Hf3Ti2N6 [C2/m] by r2SCAN → bulk elastic modulus 229 GPa